Computed values

Formula	Case	Theory	Remark	Domain wall formation energy (< 0 when stripe domains are lower in energy) [meV/Å]	Peak polar displacement between the walls normalised to that of the uniformly polarised layer
uncharged 180° domain wall in an NbOI2-type monolayer of NbOClBr (Cl and Br on alternate bridges, with the metals paired across Cl)	started within a pair of chains, two walls per 2 cells	r²SCAN+rVV10	not checked against measurements; the wall may be at a saddle, and functionals differ widely	1.18	0.95